Relaxed structures from a DFT study of these cases:
- H2 adsorbed on a full inhibitor layer of 3-hexyne (bound by hexyne + H* → C6H11*; 2.8 per nm²) on wurtzite CoO(0001) with 5.7 bridging OH per nm² (a model of cobalt's native oxide)
- the reaction C6H11O* + H2 → C6H12O + H* at a full inhibitor layer of 3-hexyne (bound by hexyne + H* → C6H11*; 2.8 per nm²) on wurtzite CoO(0001) with 5.7 bridging OH per nm² (a model of cobalt's native oxide)

They can include metastable forms and reference structures, such as a clean host or a free molecule. Learned potentials proposed many of the starting structures, and made any amorphous part.

A slab (C24Co48H58O56), relaxed in r2SCAN+rVV10 with the first 40 atoms held:
186
Lattice="12.7368 0 0 -6.3684 11.0304 0 0 0 27.5" pbc="T T F"
H 1.754 0.906 6
H 8.122 0.905 6.001
H 0.161 3.662 6
H 6.529 3.664 6.001
H -1.429 6.42 6.001
H 4.937 6.42 6
H -3.023 9.176 6.001
H 3.343 9.177 6.001
O 1.616 0.841 6.953
O 7.983 0.842 6.953
O 4.662 0.851 7.036
O 11.029 0.853 7.035
O 0.023 3.599 6.952
O 3.07 3.609 7.035
O 6.391 3.6 6.953
O 9.437 3.61 7.036
O -1.568 6.356 6.953
O 1.477 6.366 7.035
O 4.799 6.357 6.953
O 7.845 6.368 7.035
O -3.161 9.113 6.953
O -0.115 9.124 7.035
O 3.206 9.114 6.953
O 6.253 9.125 7.036
Co -0.131 1.685 7.573
Co 6.237 1.686 7.574
Co -1.722 4.443 7.574
Co 4.645 4.444 7.574
Co -3.314 7.199 7.574
Co 3.053 7.201 7.574
Co -4.906 9.958 7.574
Co 1.461 9.959 7.574
Co 3.227 1.888 7.74
Co 9.595 1.89 7.74
Co 1.635 4.645 7.739
Co 8.002 4.647 7.74
Co 0.044 7.403 7.741
Co 6.411 7.405 7.739
Co -1.549 10.16 7.74
Co 4.818 10.162 7.739
O 6.328 1.815 9.539
O -0.091 1.884 9.517
O -1.68 4.645 9.519
O 4.787 4.563 9.501
O 3.166 7.332 9.533
O -3.218 7.367 9.524
O 1.552 10.044 9.52
O -4.853 10.158 9.492
O 3.227 1.791 9.682
O 9.514 1.87 9.693
O 1.625 4.589 9.693
O 7.928 4.65 9.702
O 0.024 7.317 9.712
O 6.373 7.413 9.696
O -1.539 10.113 9.693
O 4.758 10.17 9.709
Co 1.524 0.966 10.122
Co -0.08 3.733 10.119
Co 4.767 6.397 10.14
Co -3.239 9.243 10.073
Co 7.908 0.856 10.152
Co 6.338 3.64 10.232
Co -1.648 6.459 10.246
Co 3.148 9.171 10.196
Co 3.239 3.646 10.29
Co 9.52 3.724 10.341
Co 4.801 0.906 10.43
Co 11.111 0.99 10.384
Co 1.63 6.429 10.381
Co 7.963 6.502 10.374
Co 0.016 9.163 10.399
Co 6.366 9.263 10.363
O 1.459 0.989 12.025
O 4.87 6.191 12.044
O -3.343 9.305 11.968
O 7.98 0.647 12.062
O -0.108 3.808 12.051
O 3.205 9.077 12.134
O 6.397 3.548 12.172
O 3.302 3.594 12.232
O -1.659 6.456 12.194
O 9.478 3.726 12.314
O 6.36 9.3 12.34
O 4.818 0.885 12.42
O 11.063 1.061 12.386
O 1.702 6.379 12.394
O 7.936 6.55 12.37
O -0.015 9.101 12.369
Co 1.622 4.458 12.731
Co -0.002 1.996 12.76
Co 3.419 7.261 12.826
Co -3.178 7.561 12.8
Co 4.671 10.169 12.827
Co -4.766 10.275 12.829
Co 6.527 1.713 12.861
Co 9.337 1.848 12.886
Co 4.871 4.495 12.94
Co -1.653 4.645 12.867
Co 7.844 4.656 12.876
Co 0.012 7.223 12.946
Co 6.245 7.402 12.852
Co -1.718 10.02 12.928
Co 1.649 9.961 12.926
Co 3.079 1.783 13.009
O 1.445 2.833 13.991
O 4.823 7.564 14.195
O -2.337 8.665 14.184
O 2.622 0.221 14.251
O 7.918 1.98 14.258
H 0.029 4.412 14.646
H 2.347 8.538 14.629
H 7.851 2.819 14.74
H 5.427 3.171 14.744
H 2.54 5.334 14.677
H -1.659 8.188 14.69
H 4.781 8.395 14.692
O 7.469 4.741 14.819
O -0.523 6.856 14.85
O 4.325 10.249 14.77
C -1.019 4.559 14.91
H 11.232 2.481 15.045
H 1.467 2.829 14.953
C 5.158 4.193 15.046
C 2.057 9.537 14.989
H 0.277 0.938 15.091
H 4.883 1.083 15.127
H 12.345 0.609 15.161
C -1.29 5.887 15.241
H 6.995 9.624 15.204
H -0.018 9.13 15.309
C 6.308 4.947 15.35
H -3.272 6.651 15.377
C 3.174 10.314 15.355
C 3.067 0.125 15.522
C -1.633 3.391 15.643
H -4.369 8.565 15.568
H 10.021 3.519 15.741
C 2.916 5.356 15.708
C 4.249 0.647 15.9
H 3.433 3.274 15.859
H 3.342 6.349 15.855
C 0.825 9.541 15.865
C 3.931 4.245 15.952
H 6.893 6.852 16.019
C -5.035 9.324 15.983
C -2.51 6.25 16.056
H 0.546 10.572 16.084
H 9.776 1.221 16.176
H 2.048 5.25 16.365
C 6.295 6.024 16.399
C 9.522 0.221 16.532
H -2.944 5.345 16.476
C -4.231 10.501 16.514
H 5.288 6.396 16.572
H 6.687 1.544 16.71
H -1.911 8.223 16.762
H 7.115 8.88 16.79
H 1.447 0.232 16.902
H 0.086 3.013 16.913
H 1.161 7.683 16.918
H 8.533 0.279 16.98
C -0.99 3.182 17.014
H 4.24 4.302 17.003
C -2.238 7.263 17.163
C 1.002 8.738 17.153
H 5.194 10.844 17.17
C 4.793 0.648 17.302
H 5.552 2.674 17.421
H -3.639 10.17 17.369
C 5.927 1.653 17.488
H 11.326 2.327 17.543
H 7.9 5.085 17.526
H -1.121 4.072 17.636
H -1.21 10.677 17.573
C 4.182 10.785 17.57
C 6.908 5.502 17.703
H -3.152 7.436 17.735
H 1.862 9.092 17.724
H -1.47 6.901 17.849
H 0.123 8.805 17.796
H 4 9.748 17.864
H 4.002 0.875 18.024
H 6.292 4.722 18.152
H 7.002 6.314 18.427
H 10.494 0.371 18.469
H 6.411 1.534 18.46

A slab (C24Co48H58O56), relaxed in r2SCAN+rVV10 with the first 40 atoms held:
186
Lattice="12.7368 0 0 -6.3684 11.0304 0 0 0 27.5" pbc="T T F"
H 1.754 0.906 6
H 8.122 0.905 6.001
H 0.161 3.662 6
H 6.529 3.664 6.001
H -1.429 6.42 6.001
H 4.937 6.42 6
H -3.023 9.176 6.001
H 3.343 9.177 6.001
O 1.616 0.841 6.953
O 7.983 0.842 6.953
O 4.662 0.851 7.036
O 11.029 0.853 7.035
O 0.023 3.599 6.952
O 3.07 3.609 7.035
O 6.391 3.6 6.953
O 9.437 3.61 7.036
O -1.568 6.356 6.953
O 1.477 6.366 7.035
O 4.799 6.357 6.953
O 7.845 6.368 7.035
O -3.161 9.113 6.953
O -0.115 9.124 7.035
O 3.206 9.114 6.953
O 6.253 9.125 7.036
Co -0.131 1.685 7.573
Co 6.237 1.686 7.574
Co -1.722 4.443 7.574
Co 4.645 4.444 7.574
Co -3.314 7.199 7.574
Co 3.053 7.201 7.574
Co -4.906 9.958 7.574
Co 1.461 9.959 7.574
Co 3.227 1.888 7.74
Co 9.595 1.89 7.74
Co 1.635 4.645 7.739
Co 8.002 4.647 7.74
Co 0.044 7.403 7.741
Co 6.411 7.405 7.739
Co -1.549 10.16 7.74
Co 4.818 10.162 7.739
O 6.331 1.813 9.535
O -0.09 1.886 9.519
O -1.68 4.636 9.523
O 4.795 4.566 9.499
O 3.157 7.335 9.531
O -3.221 7.361 9.528
O 1.547 10.041 9.517
O -4.848 10.161 9.492
O 3.227 1.794 9.681
O 9.517 1.875 9.693
O 1.623 4.59 9.693
O 7.936 4.654 9.705
O 0.023 7.312 9.714
O 6.39 7.419 9.696
O -1.543 10.108 9.691
O 4.76 10.172 9.709
Co 7.912 0.854 10.145
Co 1.525 0.969 10.124
Co -0.078 3.732 10.134
Co 4.772 6.411 10.108
Co -3.241 9.237 10.078
Co 6.35 3.638 10.222
Co -1.65 6.452 10.247
Co 3.147 9.176 10.191
Co 3.24 3.652 10.283
Co 4.802 0.903 10.42
Co 11.111 0.993 10.386
Co 9.52 3.724 10.359
Co 1.628 6.426 10.386
Co 7.967 6.497 10.397
Co 0.012 9.159 10.398
Co 6.37 9.269 10.362
O 7.99 0.633 12.048
O 1.463 0.991 12.028
O 4.874 6.233 12.011
O -3.344 9.293 11.974
O -0.094 3.81 12.068
O 3.203 9.084 12.127
O 6.421 3.529 12.162
O 3.312 3.605 12.224
O -1.665 6.441 12.195
O 9.472 3.722 12.335
O 6.363 9.313 12.341
O 4.822 0.88 12.406
O 11.068 1.068 12.388
O 1.703 6.374 12.406
O 7.933 6.535 12.401
O -0.021 9.092 12.367
Co 0.005 1.997 12.773
Co 1.636 4.46 12.759
Co 3.409 7.268 12.818
Co -3.177 7.551 12.81
Co 4.667 10.174 12.824
Co -4.76 10.276 12.831
Co 6.534 1.693 12.854
Co 9.333 1.837 12.894
Co 4.906 4.523 12.852
Co -1.653 4.632 12.877
Co 7.837 4.642 12.929
Co 0.004 7.214 12.944
Co 6.246 7.418 12.851
Co -1.72 10.019 12.935
Co 1.643 9.954 12.924
Co 3.091 1.788 12.987
O 1.467 2.829 14.006
O 2.666 0.215 14.234
O 4.806 7.591 14.176
O -2.324 8.655 14.189
O 7.91 1.92 14.26
H 2.36 8.528 14.615
H 7.8 2.752 14.75
H 0.024 4.363 14.678
H -1.646 8.171 14.689
H 4.756 8.422 14.673
H 5.1 3.323 14.782
H 2.915 4.712 14.821
O -0.524 6.817 14.842
O 4.315 10.268 14.766
C -1.027 4.519 14.925
O 7.4 4.551 14.868
H 0.293 0.917 15.044
H 1.529 2.802 14.966
C 5.026 4.401 14.986
C 2.057 9.521 14.985
H 12.361 0.589 15.123
H 4.932 1.107 15.067
H 11.206 2.445 15.067
C -1.303 5.852 15.228
C 6.257 4.986 15.317
H -3.263 6.68 15.335
H -0.011 9.087 15.307
H 7.055 9.627 15.255
C 3.166 10.306 15.359
C 3.115 0.166 15.507
C 3.706 4.864 15.571
H -4.28 8.617 15.633
C -1.665 3.362 15.653
H 9.988 3.498 15.726
H 3.738 5.943 15.723
H 7.097 6.843 15.849
C 4.3 0.701 15.859
C 0.83 9.495 15.867
C -2.534 6.229 16.02
C -4.962 9.367 16.035
H 0.541 10.518 16.108
H 9.729 1.204 16.212
C 6.386 6.134 16.277
H -3.009 5.33 16.404
H 5.442 6.656 16.416
C -4.179 10.576 16.523
C 9.509 0.191 16.553
H 6.777 1.553 16.623
H 3.219 3.07 16.7
C 3.257 4.154 16.848
H -1.89 8.164 16.785
H 1.488 0.315 16.875
H 1.194 7.619 16.881
H 7.208 8.927 16.859
H 8.527 0.212 17.017
H 0.022 2.974 16.962
C -1.053 3.164 17.039
H 2.264 4.5 17.15
C 1.022 8.668 17.138
H 5.664 2.775 17.203
C -2.249 7.205 17.158
H 5.2 10.857 17.155
C 4.853 0.765 17.258
C 6.009 1.755 17.374
H -3.586 10.29 17.394
H 7.837 5.057 17.492
H 11.236 2.325 17.573
H -1.181 4.065 17.645
C 6.917 5.628 17.624
H -1.171 10.803 17.584
C 4.195 10.762 17.567
H 3.943 4.348 17.675
H -3.163 7.387 17.725
H 1.88 9.021 17.713
H -1.497 6.803 17.841
H 0.144 8.711 17.785
H 4.045 9.715 17.842
H 4.071 1.05 17.971
H 6.19 4.983 18.119
H 7.126 6.47 18.287
H 6.473 1.714 18.361
H 10.503 0.327 18.479

A slab (C24Co48H56O56), relaxed in r2SCAN+rVV10 with the first 40 atoms held:
184
Lattice="12.7368 0 0 -6.3684 11.0304 0 0 0 27.5" pbc="T T F"
H 1.754 0.906 6
H 8.122 0.905 6.001
H 0.161 3.662 6
H 6.529 3.664 6.001
H -1.429 6.42 6.001
H 4.937 6.42 6
H -3.023 9.176 6.001
H 3.343 9.177 6.001
O 1.616 0.841 6.953
O 7.983 0.842 6.953
O 4.662 0.851 7.036
O 11.029 0.853 7.035
O 0.023 3.599 6.952
O 3.07 3.609 7.035
O 6.391 3.6 6.953
O 9.437 3.61 7.036
O -1.568 6.356 6.953
O 1.477 6.366 7.035
O 4.799 6.357 6.953
O 7.845 6.368 7.035
O -3.161 9.113 6.953
O -0.115 9.124 7.035
O 3.206 9.114 6.953
O 6.253 9.125 7.036
Co -0.131 1.685 7.573
Co 6.237 1.686 7.574
Co -1.722 4.443 7.574
Co 4.645 4.444 7.574
Co -3.314 7.199 7.574
Co 3.053 7.201 7.574
Co -4.906 9.958 7.574
Co 1.461 9.959 7.574
Co 3.227 1.888 7.74
Co 9.595 1.89 7.74
Co 1.635 4.645 7.739
Co 8.002 4.647 7.74
Co 0.044 7.403 7.741
Co 6.411 7.405 7.739
Co -1.549 10.16 7.74
Co 4.818 10.162 7.739
O 6.329 1.817 9.535
O -0.098 1.884 9.516
O -1.666 4.636 9.526
O 4.796 4.57 9.5
O -3.216 7.347 9.526
O 3.15 7.334 9.533
O 1.539 10.046 9.521
O -4.846 10.149 9.489
O 3.241 1.803 9.679
O 9.523 1.882 9.695
O 1.62 4.59 9.696
O 7.947 4.649 9.706
O 0.024 7.321 9.719
O 6.386 7.41 9.694
O -1.544 10.116 9.689
O 4.746 10.173 9.706
Co 7.913 0.862 10.139
Co 1.531 0.972 10.072
Co -0.073 3.726 10.148
Co 4.763 6.413 10.117
Co -3.23 9.224 10.066
Co 6.354 3.642 10.216
Co 3.136 9.174 10.196
Co 3.242 3.659 10.286
Co -1.643 6.45 10.257
Co 6.355 9.263 10.342
Co 4.807 0.903 10.431
Co 11.108 0.99 10.393
Co 9.534 3.729 10.369
Co 1.622 6.425 10.397
Co 7.967 6.495 10.395
Co 0.003 9.169 10.412
O 8 0.667 12.044
O 1.488 0.984 11.972
O 4.852 6.234 12.022
O -3.342 9.257 11.956
O -0.073 3.759 12.085
O 3.184 9.085 12.133
O 6.435 3.548 12.158
O 3.317 3.607 12.229
O -1.649 6.435 12.209
O 6.32 9.299 12.317
O 4.836 0.884 12.415
O 11.073 1.054 12.398
O 9.516 3.745 12.351
O 1.69 6.354 12.418
O 7.916 6.536 12.395
O -0.057 9.121 12.381
Co -4.794 10.252 12.721
Co 0.032 1.937 12.767
Co 1.641 4.431 12.783
Co 3.384 7.27 12.826
Co -3.182 7.531 12.816
Co 6.534 1.714 12.856
Co 9.348 1.859 12.894
Co 4.917 4.522 12.857
Co -1.594 4.635 12.907
Co 7.863 4.645 12.927
Co 6.227 7.415 12.853
Co 1.624 9.977 12.894
Co 4.644 10.17 12.864
Co 3.101 1.779 12.966
Co 0.009 7.244 12.952
Co -1.78 10.034 13.008
O 1.5 2.715 14.011
O 2.743 0.081 14.098
O 7.914 1.978 14.246
O 4.781 7.621 14.175
O -2.358 8.611 14.22
H 7.815 2.803 14.749
H 0.231 4.482 14.659
H -1.668 8.128 14.708
H 4.719 8.451 14.673
H 2.255 8.619 14.696
H 5.174 3.337 14.813
O 4.296 10.279 14.809
C -0.828 4.545 14.914
H 2.947 4.589 14.853
O 7.441 4.633 14.874
O -0.489 6.868 14.864
H -1.141 2.425 15.019
H 1.559 2.611 14.967
C 5.071 4.417 14.996
C 1.993 9.651 14.975
C -1.204 5.848 15.236
H -0.107 9.321 15.16
C 6.289 5.041 15.318
C 3.119 10.419 15.334
H -3.221 6.542 15.353
H -4.577 9.168 15.443
H 4.41 1.193 15.545
H -5.668 10.535 15.471
C -3.622 11.02 15.454
C -1.348 3.321 15.626
C 3.74 4.877 15.558
H 3.725 5.969 15.573
H 10.299 3.364 15.713
C 0.691 9.792 15.737
H 0.424 10.851 15.786
H 7.045 6.954 15.851
C -4.746 10.141 15.927
C -2.459 6.131 16.027
H 9.83 1.346 16.059
C 3.692 0.641 16.157
C 6.381 6.197 16.281
C 9.44 0.404 16.443
H -2.867 5.193 16.4
H 5.41 6.66 16.443
H 8.421 0.584 16.778
H -1.998 8.108 16.804
H 0.381 3.079 16.919
H 3.269 3.233 16.898
C 3.347 4.322 16.926
C -0.709 3.137 17.002
H 0.898 8.097 17.063
C 0.701 9.169 17.132
H 2.38 4.726 17.237
C -2.237 7.112 17.175
H 4.993 10.879 17.278
C -4.974 9.94 17.418
H 6.118 0.787 17.539
H -1.055 2.228 17.495
H 5.337 2.364 17.52
H 7.939 5.237 17.454
C 3.953 0.691 17.642
H -0.937 3.989 17.648
C 6.965 5.698 17.609
H -0.261 9.302 17.631
H 6.886 9.306 17.567
C 3.954 10.947 17.598
H 4.082 4.586 17.69
H -1.421 6.787 17.825
H -3.144 7.185 17.777
H 1.469 9.617 17.765
H -4.128 9.451 17.898
H 3.646 9.958 17.945
H -5.159 10.885 17.932
C 5.289 1.362 17.953
H 6.312 4.955 18.071
H -2.407 10.717 18.074
H 3.159 1.231 18.171
H 7.081 6.528 18.307
H 10.261 0.603 18.444
H 5.446 1.45 19.03

A slab (C24Co48H56O56), relaxed in r2SCAN+rVV10 with the first 40 atoms held:
184
Lattice="12.7368 0 0 -6.3684 11.0304 0 0 0 27.5" pbc="T T F"
H 1.754 0.906 6
H 8.122 0.905 6.001
H 0.161 3.662 6
H 6.529 3.664 6.001
H -1.429 6.42 6.001
H 4.937 6.42 6
H -3.023 9.176 6.001
H 3.343 9.177 6.001
O 1.616 0.841 6.953
O 7.983 0.842 6.953
O 4.662 0.851 7.036
O 11.029 0.853 7.035
O 0.023 3.599 6.952
O 3.07 3.609 7.035
O 6.391 3.6 6.953
O 9.437 3.61 7.036
O -1.568 6.356 6.953
O 1.477 6.366 7.035
O 4.799 6.357 6.953
O 7.845 6.368 7.035
O -3.161 9.113 6.953
O -0.115 9.124 7.035
O 3.206 9.114 6.953
O 6.253 9.125 7.036
Co -0.131 1.685 7.573
Co 6.237 1.686 7.574
Co -1.722 4.443 7.574
Co 4.645 4.444 7.574
Co -3.314 7.199 7.574
Co 3.053 7.201 7.574
Co -4.906 9.958 7.574
Co 1.461 9.959 7.574
Co 3.227 1.888 7.74
Co 9.595 1.89 7.74
Co 1.635 4.645 7.739
Co 8.002 4.647 7.74
Co 0.044 7.403 7.741
Co 6.411 7.405 7.739
Co -1.549 10.16 7.74
Co 4.818 10.162 7.739
O 6.335 1.818 9.536
O -0.097 1.885 9.514
O -1.671 4.645 9.521
O 4.795 4.572 9.5
O 3.161 7.333 9.537
O -3.214 7.358 9.523
O 1.542 10.041 9.525
O -4.849 10.147 9.491
O 3.24 1.799 9.679
O 9.518 1.872 9.693
O 1.62 4.594 9.695
O 7.938 4.648 9.703
O 0.022 7.327 9.719
O 6.37 7.405 9.695
O -1.541 10.116 9.691
O 4.745 10.167 9.707
Co 1.53 0.97 10.073
Co -0.078 3.73 10.131
Co -3.229 9.232 10.075
Co 7.911 0.854 10.15
Co 6.344 3.642 10.226
Co 4.761 6.401 10.152
Co 3.136 9.17 10.21
Co 3.243 3.659 10.278
Co 9.531 3.725 10.344
Co -1.644 6.458 10.256
Co 6.354 9.257 10.343
Co 4.812 0.904 10.431
Co 11.108 0.985 10.384
Co 1.624 6.433 10.389
Co 7.965 6.501 10.375
Co 0.003 9.171 10.425
O 1.479 0.997 11.974
O -3.343 9.275 11.966
O 7.998 0.654 12.059
O -0.093 3.774 12.066
O 4.855 6.196 12.059
O 3.308 3.614 12.219
O 6.412 3.556 12.166
O -1.652 6.441 12.206
O 3.189 9.083 12.151
O 9.508 3.731 12.32
O 6.332 9.289 12.32
O 4.844 0.898 12.413
O 11.075 1.05 12.387
O 1.692 6.373 12.405
O 7.929 6.549 12.368
O -0.056 9.125 12.396
Co 1.626 4.444 12.74
Co -4.797 10.27 12.729
Co 0.018 1.956 12.752
Co 3.404 7.267 12.841
Co -3.176 7.545 12.817
Co 6.545 1.721 12.859
Co 9.355 1.852 12.885
Co 4.887 4.492 12.942
Co -1.62 4.636 12.893
Co 7.865 4.655 12.865
Co 6.238 7.398 12.856
Co 1.626 9.97 12.931
Co 4.66 10.165 12.859
Co 3.101 1.796 12.955
Co 0.007 7.246 12.952
Co -1.784 10.052 13.025
O 1.487 2.742 13.988
O 2.78 0.1 14.085
O 4.817 7.59 14.205
O -2.362 8.619 14.228
O 7.937 1.992 14.255
H 0.172 4.462 14.621
H 7.872 2.832 14.733
H 5.471 3.132 14.743
H 2.575 5.28 14.663
H -1.674 8.141 14.72
H 4.783 8.421 14.703
H 2.355 8.613 14.672
O 7.496 4.747 14.808
O 4.337 10.323 14.799
H 1.485 2.734 14.95
C -0.88 4.537 14.9
O -0.497 6.854 14.859
C 5.194 4.154 15.043
C 2.06 9.62 15.007
H -1.186 2.418 15.054
H -5.157 8.966 15.056
C -1.221 5.847 15.243
C 6.336 4.925 15.348
H -0.016 9.201 15.327
C 2.822 0.133 15.441
H 4.847 0.573 15.442
H -3.205 6.612 15.434
C 3.179 10.401 15.368
H 0.72 0.362 15.546
C -1.39 3.326 15.642
H 10.257 3.367 15.741
C 2.956 5.317 15.693
H 3.391 6.309 15.818
H 3.464 3.233 15.851
C 3.965 4.202 15.945
C 0.822 9.628 15.882
C 3.977 0.394 16.076
H 9.788 1.323 16.146
C -2.444 6.15 16.074
H 6.929 6.812 16.089
C -5.183 9.361 16.078
H 0.534 10.66 16.095
C -4.861 10.855 16.094
H -2.878 5.218 16.432
H 2.09 5.229 16.354
C 6.316 5.974 16.425
C 9.509 0.338 16.522
H 6.557 9.171 16.482
H 5.309 6.346 16.6
H -4.447 8.801 16.659
H 8.509 0.422 16.941
H 0.353 3.126 16.924
H 1.203 7.788 16.95
H -1.867 8.079 16.887
C -0.736 3.183 17.018
H 4.273 4.262 16.996
H 1.494 0.193 17.122
C -2.146 7.087 17.242
C 1.002 8.838 17.177
H 5.158 10.96 17.207
H 6.045 1.54 17.413
C 4.251 0.324 17.544
H -1.072 2.289 17.542
H 7.92 5.028 17.544
H -0.959 4.054 17.639
C 4.14 10.922 17.595
C 6.904 5.386 17.714
H 0.109 8.877 17.804
H 1.839 9.224 17.762
H -1.626 10.397 17.765
H -1.331 6.705 17.861
H -3.032 7.191 17.871
H 3.944 9.897 17.919
C 5.157 1.448 18.045
H 4.639 2.407 18.019
H 3.319 0.314 18.117
H 6.309 4.546 18.077
H 10.444 0.537 18.472
H 6.935 6.144 18.499
H 5.489 1.268 19.07

A slab (C18Co48H46O55), relaxed in r2SCAN+rVV10 with the first 40 atoms held:
167
Lattice="12.7368 0 0 -6.3684 11.0304 0 0 0 27.5" pbc="T T F"
H 1.754 0.906 6
H 8.122 0.905 6.001
H 0.161 3.662 6
H 6.529 3.664 6.001
H -1.429 6.42 6.001
H 4.937 6.42 6
H -3.023 9.176 6.001
H 3.343 9.177 6.001
O 1.616 0.841 6.953
O 7.983 0.842 6.953
O 4.662 0.851 7.036
O 11.029 0.853 7.035
O 0.023 3.599 6.952
O 3.07 3.609 7.035
O 6.391 3.6 6.953
O 9.437 3.61 7.036
O -1.568 6.356 6.953
O 1.477 6.366 7.035
O 4.799 6.357 6.953
O 7.845 6.368 7.035
O -3.161 9.113 6.953
O -0.115 9.124 7.035
O 3.206 9.114 6.953
O 6.253 9.125 7.036
Co -0.131 1.685 7.573
Co 6.237 1.686 7.574
Co -1.722 4.443 7.574
Co 4.645 4.444 7.574
Co -3.314 7.199 7.574
Co 3.053 7.201 7.574
Co -4.906 9.958 7.574
Co 1.461 9.959 7.574
Co 3.227 1.888 7.74
Co 9.595 1.89 7.74
Co 1.635 4.645 7.739
Co 8.002 4.647 7.74
Co 0.044 7.403 7.741
Co 6.411 7.405 7.739
Co -1.549 10.16 7.74
Co 4.818 10.162 7.739
O 6.323 1.821 9.531
O -0.082 1.888 9.516
O -1.671 4.614 9.528
O 4.792 4.584 9.503
O -3.226 7.34 9.53
O 3.147 7.357 9.544
O 1.537 10.041 9.512
O -4.854 10.151 9.492
O 3.231 1.808 9.681
O 9.52 1.872 9.686
O 1.626 4.595 9.696
O 7.944 4.648 9.706
O 0.01 7.288 9.714
O 6.377 7.408 9.696
O -1.573 10.103 9.689
O 4.744 10.166 9.703
Co 7.909 0.873 10.115
Co 1.531 0.964 10.104
Co 4.756 6.422 10.142
Co -3.26 9.21 10.094
Co 6.348 3.649 10.216
Co -0.066 3.726 10.159
Co 3.143 9.188 10.225
Co 3.244 3.665 10.294
Co -1.662 6.426 10.259
Co -0.025 9.137 10.345
Co 4.799 0.901 10.413
Co 11.117 0.986 10.377
Co 9.525 3.712 10.37
Co 1.626 6.427 10.4
Co 7.954 6.491 10.406
Co 6.35 9.262 10.358
O 8.033 0.62 12.019
O 1.501 0.973 12.008
O -3.372 9.232 11.986
O -0.055 3.795 12.095
O 4.82 6.257 12.051
O 6.43 3.529 12.154
O 3.33 3.618 12.238
O -1.68 6.387 12.206
O 3.246 9.172 12.199
O 9.487 3.679 12.341
O 6.324 9.306 12.319
O 4.856 0.871 12.385
O 11.106 1.093 12.355
O 1.707 6.376 12.419
O 7.892 6.528 12.407
O -0.126 9.03 12.366
Co 1.525 9.839 12.479
Co 6.559 1.692 12.829
Co 0.048 1.966 12.775
Co 1.659 4.453 12.804
Co -3.19 7.495 12.835
Co -4.802 10.243 12.787
Co 9.382 1.795 12.944
Co 4.931 4.535 12.865
Co -1.639 4.583 12.903
Co 7.866 4.63 12.917
Co 3.376 7.331 12.866
Co 6.205 7.435 12.879
Co 3.119 1.786 12.958
Co -0.019 7.153 12.973
Co -1.825 10.035 13.017
Co 4.721 10.257 13.019
O 1.512 2.752 14.023
O 2.809 0.1 14.101
O 7.912 1.881 14.233
O 4.758 7.685 14.208
O -2.314 8.565 14.213
H 4.719 8.563 14.637
H 4.63 10.37 14.61
H 0.024 4.238 14.696
H -1.613 8.117 14.714
H 7.819 2.689 14.765
H 5.24 3.32 14.794
C -1.02 4.425 14.949
O 7.502 4.56 14.859
H 3.015 4.73 14.879
O -0.46 6.716 14.863
H 1.541 2.674 14.983
C 5.136 4.396 14.997
H 4.966 1.051 15.086
H 11.211 2.345 15.052
C 6.362 5.012 15.298
C -1.253 5.766 15.265
C -3.173 11.024 15.4
H -3.128 6.755 15.502
C -1.709 3.263 15.632
H 9.941 3.395 15.625
C 3.82 4.801 15.629
H 0.511 0.472 15.679
H -4.46 9.393 15.733
C 4.346 0.542 15.826
H 7.244 6.869 15.797
H 3.849 5.856 15.903
C -2.427 6.18 16.117
C 6.489 6.197 16.216
H 5.559 6.754 16.289
C -4.146 10.296 16.27
H 3.367 2.881 16.536
H -2.963 5.297 16.458
C 1.006 0.136 16.594
H 6.953 0.827 16.672
C 3.407 3.937 16.82
H -1.505 7.96 16.959
H 6.084 2.308 17.057
H -0.131 2.925 17.082
C -1.219 3.031 17.061
C 4.88 0.512 17.232
H 1.309 1.013 17.171
H 2.424 4.236 17.196
H -3.655 9.974 17.19
H -6.104 10.617 17.176
C 6.206 1.259 17.342
C -1.989 7.044 17.3
H 11.084 2.126 17.49
H 7.856 5.128 17.532
H 4.123 4.024 17.64
C 6.941 5.716 17.601
H -1.347 10.507 17.565
H -1.477 3.877 17.702
H 4.157 0.951 17.932
H -1.282 6.509 17.938
H -2.855 7.319 17.904
H 6.176 5.094 18.068
H 7.127 6.569 18.256
H 6.597 1.229 18.36

A molecule (C6H12O), relaxed in r2SCAN+rVV10:
19
C6H12O
O 0.521 0.851 1.38
H -0.556 -0.878 -1.23
C -0.95 -2.836 0.805
C -1.268 -1.34 0.819
C -0.469 -0.582 -0.19
C 0.368 0.422 0.081
C 1.168 1.167 -0.939
C 0.761 2.637 -1.069
H 0.098 -3.011 1.051
H -1.134 -3.265 -0.182
H -1.566 -3.379 1.526
H -1.085 -0.93 1.813
H -2.337 -1.205 0.618
H 2.232 1.104 -0.675
H 1.056 0.665 -1.901
H 1.381 3.147 -1.807
H 0.867 3.176 -0.125
H -0.281 2.719 -1.378
H 1.192 1.538 1.401
